We ran LAK with a full core hole on r2SCAN geometries on an O atom (neighbours Ga at 1.90 Å (which has 4 O), Zn at 1.99 Å (4 O), Zn at 2.19 Å (5 O), In at 2.25 Å (6 O)) in amorphous InGaZnO$_4$ cooled from the melt at 3 K/ps (defect-free, quenched sample 2, 1 eV broadening, energy scale calibrated to ZnO's measured peak) (remark: not checked against measurements; a learned potential made the glass) and found that its O K-edge σ$_{abs}$ at peak 1 of 2 is 1.06 Mb and its cross section at the 2nd of 2 maxima in the O K-edge NEXAFS is 1.04 Mb.
We ran HSE on ZnPd$_5$P (P4/mmm) (r2SCAN structure) and found that its (ρ₀λ)_a, constant mean free path is 17.9 ×10⁻¹⁶ Ω m², its ρ₀λ product along c (constant mean free path approximation) is 13.0 ×10⁻¹⁶ Ω m² and its ρ·λ (constant-MFP model, with ρ taken as 3/Tr σ) is 15.9 ×10⁻¹⁶ Ω m².
We ran GGA-PBEsol on Al_4 on clean InP(110) (unreacted with the surface) (remark: the same calculation in r2SCAN+rVV10 missed its lab check; may include a change of the surface itself; rests on an intact structure that is metastable against reacting with the surface; the heaped form may be barely stable, or a saddle; the flat form isn't level) and found that its energy of the heaped or upright form less the flat-lying form is 0.94 eV.
When H2O adsorbed on a full inhibitor layer of bis(dimethylamino)dimethylsilane (bound by SiMe2(NMe2)2 + H* → SiC4H12N* + C2H7N; 3.1 per nm²) on amorphous Ta$_2$O$_5$ surface with an OH density of 4.7 nm⁻² (1.27 nm² cell, gas at 10 Pa) is calculated with transition-state theory on HSE06-D3(BJ)//r2SCAN+rVV10 (remark: r2SCAN+rVV10 missed its lab check on layers' densities and losses; one patch of a glass that a learned potential made; the slab has a lower form), the common logarithm of the fraction of sites occupied by the intact molecule at equilibrium at 250 °C, disregarding reactions is -6.3.
When a N-on-Al antisite in w-AlN (net spin 0 μB at charge 0 and 1 μB at charge -1, in a metastable form at charge 0) is calculated with HISS (remark: this method missed its lab check), the acceptor ionization energy (0/1-) is 2.76 eV and the transition level ε(0/1-) measured down from the CBM is 3.86 eV.
When MoCl5 adsorbed on a full inhibitor layer of acetic acid (bound by AcOH → C2H3O* + O* + ½ H2; 3.9 per nm²), less one molecule per cell, on bare Mo(110) surface (1.54 nm² cell) is calculated with r2SCAN+rVV10 (remark: not checked against measurements), the ΔE$_{ads}$ for the molecularly adsorbed state (negative = stable) is -4.06 eV.
When the aqueous cleavage of the Si-N bond of Si(OH)3-NH2 (a cluster model of silicon nitride) by F⁻ with NH4⁺ (3 further explicit waters, etchant at 1 mol/L, its parts already together, an alternative to the lowest path found, associative path) is calculated with ωB97M-V/SMD//B3LYP-D4 (remark: this method missed its lab check; ωB97M-V's Si-N barriers are far below those from measured etch rates), the Gibbs free energy of activation ΔG‡ at 25 °C for the greatest climb from the reactants or any previously reached minimum is 41.6 kJ/mol.
We ran PBEsol on rescaled r2SCAN geometries on one I atom captured by the Sc monovacancy in ScAl$_3$ (Pm$\bar{3}$m) (I next to 3 Sc and 9 Al, one Al atom moved from its own site to a site of Sc, including the vacancy's formation, I taken from HI with release of H2, removed Sc referred to the pure element) (remark: not checked against measurements) and found that its dissolution energy neglecting zero-point vibrations is 4.90 eV and its ZPE-corrected solution energy (ZPE from r2SCAN) is 4.91 eV.